Crystal; Symmetry; Functional; Result
tetragonal Nb14AlSn; P4/mmm, tetragonal; r2SCAN meta-GGA; "closest Nb–Nb contact distance 2.80 Å; nearest-neighbour bond length d(Nb–Al) 2.88 Å; nearest-neighbour bond length d(Nb–Sn) 2.93 Å"
tetragonal Ca2Pd3CuAl4; P-4m2, tetragonal; r2SCAN meta-GGA; "nearest-neighbour bond length d(Cu–Al) 2.47 Å; nearest-neighbour bond length d(Pd–Al) 2.47 Å; nearest-neighbour bond length d(Ca–Pd) 3.24 Å"
rhombohedral Ge3(PO4)F3; R3, rhombohedral; r2SCAN meta-GGA; "nearest-neighbour bond length d(P–O) 1.54 Å; nearest-neighbour bond length d(Ge–F) 1.88 Å"
monoclinic Ba3PtIn2; C2/c, monoclinic; r2SCAN meta-GGA; "nearest-neighbour bond length d(Pt–In) 2.77 Å; nearest-neighbour bond length d(Ba–Pt) 3.20 Å"
monoclinic Na3La2PuSe6; C2/m, monoclinic; r2SCAN+rVV10; "nearest-neighbour bond length d(Pu–Se) 2.94 Å; nearest-neighbour bond length d(La–Se) 3.00 Å; nearest-neighbour bond length d(Na–Se) 3.03 Å"
cubic HfAu2Zn; Fm-3m, cubic; r2SCAN meta-GGA; "nearest-neighbour bond length d(Au–Zn) 2.83 Å; nearest-neighbour bond length d(Hf–Au) 2.83 Å"
rhombohedral CeCr3(BO3)4; R32, rhombohedral; r2SCAN+U; "nearest-neighbour bond length d(B–O) 1.36 Å; nearest-neighbour bond length d(Cr–O) 1.95 Å; nearest-neighbour bond length d(Ce–O) 2.42 Å"
ZnSnP4O12; C2/c; r2SCAN meta-GGA; "nearest-neighbour bond length d(P–O) 1.48 Å; nearest-neighbour bond length d(Zn–O) 1.97 Å; nearest-neighbour bond length d(Sn–O) 2.52 Å"